Simulation summary

When Na2AuPO4 [I-42m] (on the lattice of Na2AgPO4) is calculated with r²SCAN, the nearest-neighbor distance averaged over all atoms is 1.828 Å and the average distance from the Au site to its 4 nearest neighbors is 2.384 Å. When rock-salt barium oxide (biaxially strained by +1% in the (110) plane, cell otherwise fixed) is calculated with HSE06, the nearest-neighbor distance averaged over all atoms is 2.778 Å, the shortest center-to-vertex distance in the O coordination polyhedron is 2.778 Å and the longest O–X distance (X = first-shell neighbor) is 2.792 Å. We ran r²SCAN on RbNaMg2Sb2 [P4mm] (on the lattice of RbNaMg2As2) and found that its nearest-neighbor distance averaged over all atoms is 2.985 Å and its average distance from the Sb site to its 4 nearest neighbors is 2.819 Å. When ScIn3Se6 [R3] (on the lattice of ScIn3S6) is calculated with r²SCAN, the nearest-neighbor distance averaged over all atoms is 2.558 Å and the average distance from the Se site to its 4 nearest neighbors is 2.629 Å. When HgCd2Sn2Te5 [Imm2] (constrained to the HgPb2Sn2Te5 lattice) is calculated with r²SCAN, the nearest-neighbor distance averaged over all atoms is 3.085 Å and the average distance from the Cd site to its 6 nearest neighbors is 3.139 Å. We ran HSE06 on ordered RbCl0.5Br0.5 [P4/mmm] (constrained to the Cs2ClBr lattice) and found that its nearest-neighbor distance averaged over all atoms is 3.604 Å and its average distance from the Rb site to its 6 nearest neighbors is 3.604 Å. When FeIr5 [Cmmm] (uniaxially strained by +2.4% along [100], zero transverse strain) is calculated with r²SCAN, the nearest-neighbor distance averaged over all atoms is 2.690 Å, the shortest center-to-vertex distance in the Fe coordination polyhedron is 2.670 Å and the longest Fe–X distance (X = first-shell neighbor) is 2.751 Å. When Hf3Ru2Pt [P4/mmm] (constrained to the Hf3Ru2Ni lattice) is calculated with r²SCAN, the nearest-neighbor distance averaged over all atoms is 2.768 Å and the average distance from the Pt site to its 8 nearest neighbors is 2.808 Å. We ran r²SCAN on Mg2ScZn6 [P6/mmm] (constrained to the Mg2TiZn6 lattice) and found that its nearest-neighbor distance averaged over all atoms is 2.623 Å and its average distance from the Sc site to its 14 nearest neighbors is 2.899 Å. When phosphorus pentaselenide [Fdd2] (constrained to the As2Se5 lattice) is calculated with PBEsol, the nearest-neighbor distance averaged over all atoms is 2.298 Å and the average distance from the P site to its 3 nearest neighbors is 2.300 Å. We ran PBEsol on Ba2YAu5S6 [C2/m] (constrained to the Ba2YAg5S6 lattice) and found that its nearest-neighbor distance averaged over all atoms is 2.559 Å and its avg. 1NN shell distance (Au site) is 2.646 Å. When Cu3Au-type HfIr3 ([001], [110] shear strain component = +1.5%) is calculated with r²SCAN, the nearest-neighbor distance averaged over all atoms is 2.773 Å, the shortest center-to-vertex distance in the Hf coordination polyhedron is 2.773 Å and the longest Hf–X distance (X = first-shell neighbor) is 2.802 Å. When ordered Mg0.5Zn0.5Se0.25Te0.75 [P-4m2] ([100], [001] shear strain component = +1.5%) is calculated with HSE06, the nearest-neighbor distance averaged over all atoms is 2.653 Å, the shortest center-to-vertex distance in the Te coordination polyhedron is 2.653 Å and the longest Te–X distance (X = first-shell neighbor) is 2.775 Å. When ordered Mg0.2Zn0.8S0.8Te0.2 [R3m] (constrained to the CdZn4S4Te lattice) is calculated with r²SCAN, the nearest-neighbor distance averaged over all atoms is 2.394 Å and the average distance from the Mg site to its 4 nearest neighbors is 2.453 Å. When InNbO4 [F-43m] (on the lattice of YNbO4) is calculated with r²SCAN, the nearest-neighbor distance averaged over all atoms is 1.908 Å and the average distance from the In site to its 4 nearest neighbors is 2.102 Å. When CaMg5As4 [P-3m1] (biaxially strained by -4.5% in the (10-10) plane, cell otherwise fixed) is calculated with HSE06, the nearest-neighbor distance averaged over all atoms is 2.622 Å, the shortest center-to-vertex distance in the Ca coordination polyhedron is 2.941 Å and the longest Ca–X distance (X = first-shell neighbor) is 2.994 Å.